Crystal  Space group  System  Method  Remark  Result  observed
Fe$_{5}$Al$_{8}$  I$\bar{4}$3m, No. 217  bismuth on the iron site (13-fold site), 1 out of 10  LDA  -  DOS within ~0.4 eV of E$_{F}$ 0.704 states/eV per atom; spin polarization near the Fermi level -41.84 %; net magnetic moment of the simulation cell (spin only) 10.93 μB; maximum site-projected spin moment 1.665 μB  -
α-WO$_{3}$  P4/nmm, No. 129  titanium on the tungsten site, 25% Ti substitution  MS-PBEl  -  calculated width of the largest electronic gap close to E$_{F}$ 1.464 eV; calculated gap between the highest occupied and lowest unoccupied levels 0.000 eV  undoped WO3 (γ, monoclinic I): band gap 2.6 eV (298 K)
Zr$_{3}$AlN  Cmcm, No. 63  -  r²SCAN-L  -  DOS within ~0.4 eV of E$_{F}$ 0.596 states/eV per atom  -
ordered InP$_{0.25}$As$_{0.25}$Sb$_{0.5}$  P3m1, No. 156  -  PBEsol  -  shear modulus (VRH average) 22.10 GPa; E$_{Hill}$ 57.71 GPa; second-order elastic constant C$_{11}$ 79.84 GPa; second-order elastic constant C$_{12}$ 38.05 GPa; second-order elastic constant C$_{13}$ 28.07 GPa; second-order elastic constant C$_{33}$ 98.05 GPa  -
KLi$_{2}$As  R$\bar{3}$m, No. 166  neutral native lithium interstitial, cell size N$_{atoms}$ = 52  r²SCAN  -  greatest distance moved by any host atom 0.718 Å  -
(010) LaAuS$_{2}$ surface  C2/m, No. 12  slab thickness = 11.5 Å  HSE06  doubtful: it includes the strain energy of another functional's geometry  surface energy γ 0.50 J m⁻²  -
Ta$_{5}$W  Cmmm, No. 65  neutral tantalum vacancy (next to 12 Ta and 2 W), 24-atom supercell, Ta-rich conditions  HSE06  doubtful: it includes the strain energy of another functional's geometry  energy of formation 3.72 eV  -
TiCu$_{6}$GeSe$_{8}$  I$\bar{4}$m2, No. 119  iodine on the selenium site (next to 3 Cu and 1 Ti), 1 out of 16  HSE06  -  DOS within ~0.4 eV of E$_{F}$ 0.385 states/eV per atom  -